Computed values

(0001) surface of fluorinated α-Al<sub>2</sub>O<sub>3</sub>, 10.2 F atoms/nm², reaction Al(HCOO)2* + F* → Al vacancy + AlF(HCOO)2(g) at a top Al atom (originally bonded to 3 F and 3 O), surface: rebuilt, cell area: 1.37 nm² by ωB97M-V//r²SCAN+rVV10 (remark: not checked against measurements; the starting site has a lower form; the surface has many rebuilt forms, and lower ones may exist) => desorption energy of the etching product 5.95 eV
AlF<sub>3</sub> (amorphous), reaction AlI2* + F* → Al vacancy + AlFI2(g) at a top Al atom (originally bonded to 5 F), 1.39 nm^2 surface supercell by r²SCAN+rVV10 (remark: not checked against measurements; one site of one small amorphous model) => desorption energy of the etching product 3.82 eV
HfF<sub>4</sub>(100) carrying one additional HfF<sub>4</sub> formula unit, reaction HfBr* + 3 F* → HfF3Br(g) at the added Hf atom (originally bonded to 6 F), 1.52 nm^2 surface supercell by HSE06-D3(BJ)//r²SCAN+rVV10 (remark: not checked against measurements) => desorption energy of the etching product 1.64 eV
fluorinated monoclinic HfO2(-111), with 18.3 F per nm², reaction Hf(CO)* + 4 F* → Hf vacancy + HfF4(CO)(g) at a top Hf atom (originally bonded to already come out onto the surface, 6.3 Å from its site, and has 6 F), in a rebuilt form of the surface, 1.31 nm² cell by HSE06-D3(BJ)//r²SCAN+rVV10 (remark: not checked against measurements; a state may be metastable; the surface has many rebuilt forms, and lower ones may exist; the surface is metastable, as it has a lower form) => desorption energy of the etching product 2.46 eV
β-ZrF4(-111), reaction Zr(TMEDA)* + 4 F* → Zr vacancy + ZrF4(TMEDA)(g) (TMEDA = tetramethylethylenediamine) at a top Zr atom (originally bonded to 6 F), 1.80 nm² cell by rev-vdW-DF2//r²SCAN+rVV10 (remark: not checked against measurements) => desorption energy of the etching product 1.72 eV
ZrO<sub>2</sub>(-111) (monoclinic, fluorinated surface, 18.0 F/nm²), reaction ZrBr2* + 2 F* → Zr vacancy + ZrF2Br2(g) at a top Zr atom (originally bonded to already come out onto the surface, 6.4 Å from its site, and has 6 F), surface: rebuilt, cell area: 1.33 nm² by r²SCAN+rVV10 (remark: not checked against measurements; the surface has many rebuilt forms, and lower ones may exist; the surface is metastable, as it has a lower form) => desorption energy of the etching product 2.44 eV
bare (10-10) surface of wurtzite ZnO, reaction Zn(acac)2* + 2 H* (on O) → Zn vacancy holding 2 H + Zn(acac)2(g) at a top Zn atom (originally bonded to 3 O), 1.34 nm^2 surface supercell by RPBE//r²SCAN+rVV10 (remark: not checked against measurements; a state may be metastable; crowded by its periodic images) => desorption energy of the etching product 0.29 eV
(10-14) NiCl<sub>2</sub> surface, reaction Ni(C2H5)2* → Ni vacancy + Ni(C2H5)2(g) at a top Ni atom (originally bonded to 5 Cl), 1.44 nm^2 surface supercell by r²SCAN+rVV10 (remark: not checked against measurements; includes a rearrangement of the surface) => desorption energy of the etching product 2.15 eV
fluorinated β-phase Ga<sub>2</sub>O<sub>3</sub>(010) with 11.6 F per square nanometre, reaction Ga(CO)* + 3 F* → Ga vacancy + GaF3(CO)(g) at a top Ga atom (originally bonded to 3 F and 2 O), 1.37 nm^2 surface supercell by ωB97M-V//r²SCAN+rVV10 (remark: not checked against measurements; the surface is metastable, as it has a lower form) => desorption energy of the etching product 5.10 eV